compound & symmetry & theory & hyperbolic bandwidth [eV] & absorptive part ε$_2$ of the interband dielectric function averaged from 800 to 2500 nm \\
\hline
SrGa$_3$ & P6$_3$/mmc & r2SCAN & 0.00 & 33 \\
InSn$_2$ & I4/mmm & r2SCAN & 0.00 & 61 \\
BaAuGa$_2$Ge & I$\bar{4}$m2 & r2SCAN & 0.00 & 56 \\
Y$_6$AgTe$_5$ & C2/m & r2SCAN+rVV10 & 0.00 & 25 \\